We ran MACE-MPA-0 (machine-learned potential) on iron cobalt boride (FeCo$_3$B$_4$) (space group Cm, #8) and found that its shear modulus (Hill average) is 128.4 GPa, its Young's modulus (Hill average) is 328.1 GPa, its Poisson's ratio (Hill average) is 0.278, its longitudinal speed of sound in a polycrystal is 7.556 km/s, its transverse speed of sound in a polycrystal is 4.192 km/s and its elastic Debye temperature is 699.9 K.
When W6PtAl (space group Pm-3) is calculated with EAM (force field), the shear modulus (Hill average) is 126.1 GPa, the Young's modulus (Hill average) is 329.2 GPa, the elastic constant C11 is 510.4 GPa, the elastic constant C12 is 167.8 GPa, the elastic constant C44 is 102.5 GPa and the Poisson's ratio (Hill average) is 0.305.
When Y$_4$PSe$_3$ (space group Pm$\bar{3}$m, #221) (on the lattice of Y4PS3) is calculated with DFT-PBEsol, the shear modulus (Hill average) is 59.96 GPa, the Young's modulus (Hill average) is 156.7 GPa, the elastic constant C11 is 336.9 GPa, the elastic constant C12 is 34.17 GPa and the elastic constant C44 is 28.54 GPa.
We ran SevenNet-l3i5 (machine-learned potential) on ReMoO6 (space group P4/nmm) and found that its shear modulus (Hill average) is 72.01 GPa, its Young's modulus (Hill average) is 183.2 GPa, its highest zone-centre vibration of the computed cell is 885.8 cm⁻¹, its Poisson's ratio (Hill average) is 0.272, its longitudinal speed of sound in a polycrystal is 6.445 km/s and its transverse speed of sound in a polycrystal is 3.607 km/s.
When Sn2Si5Ge7 (space group Imm2) (Imm2 order with 29% unlike pairs) is calculated with PET-OMAD-S (machine-learned potential), the shear modulus (Hill average) is 36.82 GPa, the Young's modulus (Hill average) is 93.31 GPa, the Poisson's ratio (Hill average) is 0.267, the Vickers hardness (empirical estimate) is 5.560 GPa, the longitudinal speed of sound in a polycrystal is 5.041 km/s and the transverse speed of sound in a polycrystal is 2.842 km/s.
When HgSbO$_2$ (space group R$\bar{3}$m, #166) is calculated with SevenNet-0 (machine-learned potential) (remark: doubtful: it relaxed to a cell whose proportions differ from the given one's by over 8%), the shear modulus (Hill average) is 8.92 GPa, the Young's modulus (Hill average) is 22.52 GPa, the elastic constant C11 is 89.28 GPa, the elastic constant C12 is 24.00 GPa, the elastic constant C13 is 3.56 GPa and the elastic constant C33 is 4.35 GPa.
We ran r2SCAN+D3(BJ) on wurtzite LiBr (space group P63mc) and found that its shear modulus (Hill average) is 7.24 GPa, its Young's modulus (Hill average) is 19.65 GPa, its elastic constant C11 is 32.80 GPa, its elastic constant C12 is 18.96 GPa and its elastic constant C13 is 16.88 GPa. When LiBr (NaCl structure, Fm-3m) is measured, the Young's modulus is 37.67 GPa (polycrystal, 298 K, Voigt-Reuss-Hill average of single-crystal constants, from single-crystal elastic constants). When LiBr (rock salt, Fm-3m) is measured, the shear modulus is 15.06 GPa (295 K, Hill average of single-crystal elastic constants, ultrasonic pulse).
When cubic perovskite strontium stannate is calculated with DFT-PBE, the shear modulus (Hill average) is 87.73 GPa, the Young's modulus (Hill average) is 218.2 GPa, the elastic constant C11 is 275.4 GPa, the elastic constant C12 is 75.19 GPa and the elastic constant C44 is 80.34 GPa.